Relaxed structures from a DFT study of Ti on Si's site at the C core of the 30° Shockley partial in SiC (F-43m)

They can include metastable forms and reference structures, such as a clean host or a free molecule. Learned potentials proposed many of the starting structures, and made any amorphous part.

The defect in the dipole's cell (C288Si287Ti), relaxed in r2SCAN:
576
Lattice="16.4965 -15.1155 0.7512 15.6266 15.1155 -0.6638 0 0 12.3218" pbc="T T T"
C 9.607 7.229 -0.272
Si 20.333 5.338 -0.165
C 20.303 7.209 -0.17
Si 22.066 7.848 -0.22
Si 11.403 7.853 -0.188
C 11.422 9.747 -0.167
C 16.852 2.195 -0.054
Si 13.274 2.827 -0.091
Si 18.615 2.827 -0.079
C 13.222 4.711 -0.142
C 18.566 4.708 -0.123
Si 15.002 5.337 -0.121
C 14.983 7.223 -0.131
Si 16.762 7.849 -0.127
C 16.763 9.735 -0.102
Si 13.217 10.37 -0.106
Si 18.538 10.36 -0.118
C 18.567 12.246 -0.069
Si 11.674 0.305 0.04
Si 16.937 0.311 0.031
C 13.267 12.261 -0.036
Si 15.066 12.897 -0.017
C 9.982 -0.355 0.113
Si 10.011 -2.244 0.225
Si 20.634 -2.187 0.179
C 22.52 -5.333 0.318
Ti 8.237 -4.872 0.34
C 24.322 -2.76 0.334
Si 24.315 -4.681 0.388
C 8.297 -2.938 0.365
C 6.321 -5.424 0.478
Si 4.704 -2.234 0.55
Si 26.149 -2.174 0.653
C 4.734 -0.337 0.659
Si 3.046 0.319 0.745
C 31.683 -0.322 0.844
Si 29.929 0.317 0.896
C 3.236 2.211 0.914
C 26.304 -0.286 0.954
Si 5.057 2.821 0.975
Si 26.524 2.894 1.136
C 5.098 4.714 1.058
C 26.546 4.766 1.168
Si 6.904 5.319 1.189
Si 8.708 7.873 1.241
C 7.364 -0.5 1.26
C 8.784 2.144 1.317
C 24.752 2.348 1.257
C 10.524 4.701 1.329
Si 22.993 5.388 1.288
C 22.98 7.257 1.298
Si 10.565 2.809 1.384
Si 21.272 2.845 1.402
C 15.901 4.709 1.428
C 21.234 4.727 1.366
Si 12.312 5.333 1.382
Si 17.674 5.337 1.418
C 12.302 7.224 1.366
C 17.65 7.221 1.41
Si 19.422 7.849 1.384
Si 14.089 7.851 1.406
C 14.101 9.741 1.434
C 19.399 9.73 1.418
C 23.089 -0.309 1.491
C 14.181 2.195 1.473
C 19.516 2.205 1.466
Si 15.951 2.825 1.474
Si 15.886 10.368 1.45
C 15.931 12.259 1.51
Si 17.718 12.894 1.499
C 12.528 -0.323 1.619
C 17.846 -0.318 1.584
Si 9.001 0.267 1.569
Si 14.282 0.311 1.582
Si 19.602 0.32 1.551
Si 24.729 0.529 1.592
C 14.402 -12.903 1.692
Si 16.185 -12.272 1.671
C 16.232 -10.382 1.73
Si 18.018 -9.754 1.742
Si 16.224 -4.719 1.737
C 16.176 -2.833 1.688
Si 12.618 -2.207 1.707
Si 17.945 -2.202 1.684
Si 12.692 -9.736 1.778
C 12.692 -7.855 1.795
C 18.033 -7.864 1.764
Si 14.467 -7.231 1.764
Si 19.821 -7.238 1.8
C 14.452 -5.347 1.751
C 19.813 -5.346 1.781
Si 10.904 -4.728 1.821
Si 21.599 -4.712 1.829
C 10.865 -2.848 1.782
C 21.558 -2.822 1.764
Si 23.335 -2.158 1.786
C 23.415 -7.885 1.919
Si 9.139 -7.253 1.907
Si 7.354 -2.305 1.854
C 9.169 -5.394 2.004
C 25.22 -5.33 1.965
Si 5.538 -4.766 2.03
C 5.583 -2.892 2.042
Si 27.025 -4.727 2.112
Si 5.794 0.276 2.115
C 27.066 -2.834 2.188
Si 28.883 -2.216 2.263
C 2.189 -0.326 2.278
Si 0.442 0.315 2.327
C 29.031 -0.322 2.415
Si 27.298 0.324 2.504
C 5.987 2.155 2.506
C 27.379 2.224 2.645
Si 25.664 5.38 2.734
Si 7.815 2.744 2.78
Si 23.891 2.948 2.826
C 7.812 4.664 2.766
C 23.877 4.8 2.816
Si 9.605 5.32 2.841
C 9.607 7.228 2.809
C 22.164 2.225 2.942
C 13.218 4.706 2.939
Si 20.341 5.35 2.914
C 14.983 7.222 2.95
C 20.32 7.231 2.91
Si 11.402 7.854 2.893
Si 22.09 7.87 2.856
C 11.418 9.751 2.914
Si 22.225 0.333 3.042
C 11.482 2.183 2.966
C 16.857 2.198 3.025
Si 13.265 2.819 2.991
Si 18.619 2.832 3
C 18.573 4.715 2.957
Si 15 5.335 2.96
Si 16.763 7.851 2.955
C 16.764 9.739 2.983
Si 13.213 10.371 2.976
Si 18.54 10.367 2.968
C 13.258 12.263 3.047
C 18.595 12.259 3.012
C 15.194 -0.32 3.128
C 20.488 -0.309 3.119
Si 11.585 0.302 3.132
Si 16.947 0.312 3.11
Si 15.056 12.897 3.065
C 17.059 -12.904 3.201
Si 18.856 -12.275 3.213
C 13.517 -2.84 3.245
C 18.857 -2.832 3.249
Si 15.276 -2.205 3.216
C 9.79 -0.343 3.215
Si 13.53 -12.266 3.251
C 13.569 -10.376 3.302
C 18.906 -10.383 3.283
Si 20.702 -9.762 3.338
Si 15.348 -9.749 3.279
C 15.357 -7.861 3.3
Si 11.807 -7.235 3.349
Si 17.138 -7.234 3.3
C 11.803 -5.357 3.344
C 17.124 -5.346 3.286
Si 13.564 -4.722 3.295
Si 18.905 -4.719 3.304
Si 9.945 -2.219 3.313
Si 20.631 -2.194 3.265
C 10.037 -7.875 3.415
C 20.722 -7.865 3.354
Si 22.517 -7.239 3.431
C 22.523 -5.329 3.398
C 24.332 -2.749 3.411
C 6.447 -5.371 3.543
Si 8.213 -4.732 3.475
Si 24.318 -4.677 3.467
C 8.179 -2.815 3.459
Si 4.762 -2.241 3.628
Si 26.179 -2.186 3.731
C 4.945 -0.347 3.716
Si 3.145 0.304 3.808
C 31.655 -0.323 3.93
C 26.421 -0.318 4.047
Si 29.907 0.317 3.987
Si 24.775 0.527 3.957
C 3.26 2.199 3.988
Si 5.072 2.811 4.048
C 5.104 4.709 4.131
Si 26.539 2.899 4.222
C 24.782 2.342 4.343
C 26.554 4.766 4.251
Si 6.906 5.319 4.266
Si 8.707 7.873 4.321
C 8.75 2.127 4.416
C 10.516 4.692 4.411
C 21.234 4.73 4.446
Si 22.993 5.392 4.374
C 12.3 7.221 4.446
C 22.982 7.258 4.377
C 19.513 2.206 4.546
Si 10.551 2.796 4.471
Si 21.268 2.847 4.485
C 15.903 4.71 4.507
Si 12.309 5.329 4.463
Si 17.676 5.339 4.497
C 17.654 7.222 4.49
Si 14.088 7.849 4.487
Si 19.428 7.849 4.463
C 14.1 9.74 4.514
C 19.421 9.729 4.489
Si 15.885 10.369 4.531
C 23.198 -0.273 4.597
Si 14.284 0.308 4.644
Si 19.59 0.321 4.641
C 14.183 2.194 4.55
Si 15.953 2.825 4.553
C 15.932 12.259 4.586
Si 17.719 12.897 4.571
C 12.533 -0.328 4.666
C 17.839 -0.317 4.668
C 14.395 -12.902 4.773
Si 16.18 -12.271 4.752
C 16.23 -10.381 4.81
Si 18.017 -9.751 4.822
C 18.034 -7.861 4.844
Si 14.47 -7.231 4.846
C 14.455 -5.347 4.835
Si 16.226 -4.719 4.82
C 10.857 -2.859 4.834
C 16.176 -2.834 4.771
C 21.575 -2.809 4.844
Si 12.612 -2.214 4.772
Si 17.943 -2.202 4.767
Si 8.928 0.262 4.822
Si 12.696 -9.736 4.86
C 12.696 -7.856 4.878
Si 19.822 -7.234 4.881
C 19.818 -5.341 4.861
Si 10.89 -4.74 4.881
Si 21.606 -4.704 4.909
Si 23.365 -2.14 4.874
C 23.416 -7.886 4.998
Si 9.137 -7.25 4.96
C 9.124 -5.383 4.967
C 25.218 -5.33 5.045
Si 5.566 -4.768 5.108
Si 7.333 -2.293 5.106
Si 27.022 -4.727 5.198
C 5.574 -2.899 5.153
C 27.06 -2.834 5.282
C 2.201 -0.323 5.323
Si 28.876 -2.21 5.352
Si 0.449 0.316 5.384
Si 5.719 0.293 5.369
C 29.006 -0.316 5.519
Si 27.251 0.335 5.604
C 5.955 2.179 5.604
C 7.339 -0.487 5.683
C 27.38 2.227 5.731
C 7.806 4.673 5.848
Si 25.659 5.385 5.81
Si 7.796 2.76 5.871
Si 23.897 2.907 5.894
C 23.881 4.779 5.891
Si 9.603 5.322 5.922
C 9.606 7.229 5.889
Si 22.091 7.861 5.935
C 11.499 2.185 6.045
C 22.161 2.227 6.017
C 13.222 4.71 6.019
C 18.572 4.714 6.038
Si 15.002 5.337 6.04
Si 20.34 5.347 5.995
C 14.984 7.223 6.03
C 20.32 7.226 5.991
Si 11.402 7.853 5.973
Si 16.764 7.85 6.035
C 11.42 9.748 5.994
Si 18.544 10.363 6.042
Si 22.259 0.344 6.104
C 16.854 2.197 6.106
Si 13.272 2.825 6.069
Si 18.618 2.831 6.082
C 16.767 9.737 6.06
Si 13.215 10.37 6.055
C 18.566 12.248 6.092
C 13.266 12.261 6.125
Si 15.065 12.898 6.144
C 15.176 -0.32 6.21
C 20.504 -0.303 6.183
Si 11.667 0.3 6.201
Si 16.937 0.311 6.192
C 17.062 -12.904 6.275
Si 13.529 -12.267 6.336
Si 18.859 -12.275 6.287
C 13.504 -2.836 6.325
C 18.861 -2.83 6.327
Si 15.268 -2.205 6.296
Si 20.635 -2.187 6.34
C 9.974 -0.363 6.275
C 13.57 -10.378 6.383
C 18.907 -10.384 6.358
Si 20.704 -9.767 6.415
Si 15.349 -9.75 6.361
C 15.36 -7.862 6.38
C 20.722 -7.868 6.434
Si 11.802 -7.233 6.427
Si 17.14 -7.234 6.381
C 11.783 -5.353 6.417
C 17.129 -5.346 6.366
Si 13.553 -4.721 6.371
Si 18.908 -4.717 6.383
Si 9.988 -2.253 6.388
C 10.028 -7.857 6.488
Si 22.516 -7.241 6.511
C 22.52 -5.333 6.479
Si 8.251 -4.815 6.524
Si 24.315 -4.681 6.549
C 8.272 -2.993 6.521
C 24.322 -2.76 6.495
C 6.459 -5.39 6.618
Si 4.703 -2.233 6.711
Si 26.149 -2.174 6.814
C 4.734 -0.336 6.82
Si 3.047 0.32 6.906
C 31.683 -0.321 7.005
C 26.304 -0.285 7.116
Si 29.929 0.317 7.058
C 3.236 2.211 7.075
Si 5.057 2.822 7.136
C 5.098 4.714 7.219
Si 26.526 2.891 7.296
C 26.549 4.76 7.326
C 7.367 -0.499 7.42
C 24.753 2.348 7.418
Si 6.903 5.32 7.35
Si 22.995 5.39 7.448
Si 8.707 7.873 7.402
C 8.785 2.146 7.478
Si 10.565 2.81 7.545
C 10.524 4.702 7.489
C 21.236 4.73 7.527
Si 12.312 5.334 7.542
C 12.302 7.225 7.526
C 22.984 7.257 7.458
Si 19.431 7.851 7.542
C 14.181 2.195 7.634
C 19.517 2.206 7.627
Si 15.952 2.825 7.635
Si 21.272 2.847 7.563
C 15.902 4.711 7.588
Si 17.677 5.34 7.578
C 17.656 7.224 7.57
Si 14.089 7.851 7.567
C 14.1 9.741 7.593
C 19.427 9.732 7.563
Si 15.885 10.369 7.608
C 17.847 -0.317 7.744
C 23.089 -0.309 7.652
Si 9.001 0.269 7.731
Si 14.281 0.31 7.743
Si 19.602 0.321 7.712
C 15.931 12.26 7.671
Si 17.717 12.896 7.659
Si 16.185 -12.272 7.832
C 16.177 -2.833 7.847
Si 17.946 -2.202 7.844
C 12.526 -0.325 7.779
Si 24.728 0.529 7.753
C 14.402 -12.903 7.853
C 16.232 -10.382 7.891
Si 18.018 -9.754 7.903
Si 12.694 -9.739 7.937
C 18.034 -7.864 7.925
Si 14.47 -7.232 7.923
C 14.458 -5.348 7.906
C 19.813 -5.346 7.942
Si 16.228 -4.719 7.896
C 10.858 -2.854 7.938
C 21.558 -2.822 7.925
Si 12.613 -2.21 7.865
Si 23.335 -2.158 7.947
C 12.696 -7.859 7.953
Si 19.821 -7.238 7.961
C 9.128 -5.381 8.047
Si 10.894 -4.736 7.968
Si 21.599 -4.712 7.99
Si 7.358 -2.301 7.999
C 23.415 -7.885 8.08
Si 9.139 -7.249 8.051
C 25.219 -5.33 8.126
Si 5.573 -4.762 8.173
C 5.588 -2.89 8.2
Si 27.024 -4.727 8.274
C 27.065 -2.833 8.349
Si 5.796 0.275 8.276
Si 28.883 -2.216 8.424
C 2.188 -0.325 8.439
Si 0.441 0.316 8.488
C 29.03 -0.322 8.576
Si 27.298 0.324 8.665
C 5.988 2.155 8.666
C 27.379 2.224 8.807
Si 7.816 2.745 8.941
C 7.812 4.664 8.927
Si 25.666 5.378 8.887
Si 23.891 2.949 8.987
C 23.878 4.801 8.977
Si 9.606 5.321 9.002
C 9.607 7.228 8.969
Si 22.094 7.871 9.015
C 11.483 2.184 9.127
C 22.164 2.225 9.103
C 13.218 4.707 9.1
C 18.574 4.716 9.118
Si 15 5.335 9.121
Si 20.343 5.351 9.075
C 14.983 7.223 9.109
C 20.323 7.232 9.071
Si 11.402 7.854 9.053
Si 16.764 7.851 9.114
C 16.767 9.74 9.136
C 11.418 9.751 9.075
Si 13.213 10.371 9.136
Si 18.544 10.367 9.115
Si 22.225 0.333 9.203
C 16.857 2.199 9.186
Si 13.266 2.819 9.152
Si 18.62 2.832 9.161
C 13.258 12.263 9.208
C 18.597 12.259 9.169
Si 15.056 12.897 9.226
C 15.194 -0.319 9.288
C 20.488 -0.309 9.28
Si 11.586 0.303 9.293
Si 16.947 0.313 9.27
C 17.059 -12.904 9.362
Si 13.53 -12.266 9.413
Si 18.855 -12.274 9.374
C 18.905 -10.383 9.444
Si 15.348 -9.749 9.441
C 17.124 -5.346 9.447
Si 13.569 -4.722 9.444
C 13.519 -2.839 9.402
C 18.857 -2.831 9.41
Si 15.277 -2.204 9.375
Si 20.631 -2.193 9.426
C 9.792 -0.343 9.376
C 13.568 -10.376 9.463
Si 20.702 -9.762 9.499
C 15.357 -7.861 9.461
C 20.722 -7.865 9.516
Si 11.811 -7.236 9.503
Si 17.138 -7.234 9.462
C 11.814 -5.357 9.482
Si 18.905 -4.719 9.465
Si 9.949 -2.219 9.471
C 10.042 -7.879 9.557
Si 22.516 -7.239 9.592
C 22.522 -5.329 9.559
Si 8.227 -4.736 9.584
Si 24.318 -4.677 9.628
C 8.183 -2.817 9.606
C 24.331 -2.749 9.572
C 6.457 -5.37 9.701
Si 4.764 -2.241 9.785
Si 26.179 -2.186 9.892
C 4.945 -0.348 9.876
Si 3.145 0.304 9.968
C 31.655 -0.323 10.091
Si 29.907 0.318 10.148
Si 24.775 0.527 10.118
C 3.26 2.199 10.148
C 26.42 -0.318 10.208
Si 5.072 2.811 10.208
C 5.104 4.709 10.292
Si 26.539 2.902 10.383
C 26.552 4.77 10.411
Si 6.906 5.319 10.427
C 24.782 2.342 10.504
Si 22.993 5.394 10.536
C 22.984 7.266 10.541
Si 8.707 7.873 10.482
C 8.751 2.127 10.577
Si 10.552 2.796 10.632
Si 21.269 2.847 10.646
C 10.516 4.693 10.572
C 21.234 4.731 10.608
Si 12.309 5.329 10.623
C 12.3 7.221 10.606
C 17.65 7.22 10.649
Si 14.089 7.849 10.647
Si 19.423 7.847 10.622
C 19.402 9.727 10.637
C 14.184 2.196 10.711
C 19.513 2.206 10.707
Si 15.953 2.825 10.713
C 15.902 4.71 10.668
Si 17.675 5.337 10.658
C 14.102 9.739 10.672
Si 15.887 10.368 10.688
C 15.933 12.259 10.745
Si 17.72 12.895 10.73
C 12.537 -0.325 10.826
C 17.839 -0.317 10.829
C 23.198 -0.272 10.758
Si 14.287 0.31 10.805
Si 19.59 0.321 10.802
C 14.395 -12.902 10.934
Si 16.18 -12.27 10.913
C 16.175 -2.833 10.931
Si 12.619 -2.209 10.93
Si 17.943 -2.202 10.927
C 16.23 -10.38 10.972
Si 18.016 -9.751 10.984
Si 12.695 -9.733 11.021
C 12.694 -7.853 11.038
C 18.033 -7.86 11.006
Si 14.469 -7.229 11.006
Si 19.822 -7.234 11.042
C 9.204 -5.409 10.994
C 14.452 -5.345 10.994
C 19.817 -5.341 11.022
Si 10.92 -4.735 11.017
Si 16.224 -4.718 10.98
C 10.868 -2.854 10.989
C 21.575 -2.809 11.005
Si 23.364 -2.14 11.035
Si 8.931 0.262 10.983
Si 9.15 -7.258 11.099
Si 21.605 -4.704 11.071
C 23.416 -7.886 11.159
C 25.218 -5.33 11.206
Si 5.544 -4.769 11.261
C 5.575 -2.901 11.313
Si 7.336 -2.298 11.253
Si 27.022 -4.727 11.359
C 27.06 -2.834 11.443
Si 28.876 -2.21 11.513
C 2.201 -0.324 11.483
Si 0.449 0.315 11.544
Si 5.717 0.293 11.528
C 29.006 -0.316 11.68
C 7.337 -0.487 11.841
Si 27.251 0.336 11.765
C 5.954 2.179 11.764
C 27.379 2.229 11.893
Si 7.796 2.759 12.032
C 7.807 4.672 12.009
Si 25.657 5.389 11.972
Si 23.896 2.908 12.055
C 23.881 4.781 12.052
Si 9.604 5.322 12.083
C 11.502 2.189 12.205
C 22.161 2.227 12.178
C 20.504 -0.303 12.344
Si 22.259 0.344 12.265
C 17.063 -12.905 12.436
Si 18.86 -12.276 12.448
C 15.177 -0.319 12.371
Si 13.528 -12.266 12.497
C 13.569 -10.376 12.545
C 18.907 -10.384 12.519
Si 15.348 -9.749 12.522
C 15.358 -7.861 12.542
Si 17.138 -7.234 12.542
C 17.126 -5.346 12.528
Si 13.553 -4.719 12.533
Si 18.906 -4.717 12.545
C 13.505 -2.834 12.486
C 18.86 -2.83 12.488
Si 15.269 -2.204 12.457
Si 20.704 -9.767 12.576
C 20.722 -7.868 12.595
C 10.024 -7.848 12.65
Si 11.801 -7.228 12.589
C 11.781 -5.347 12.578
Si 22.516 -7.241 12.672
